Simulation summary

acetone adsorbed on bare Ru(0001), coverage 0.99 per nm², intact by rev-vdW-DF2 → min. d(C–Ru), adsorbate C to surface Ru 2.14 Å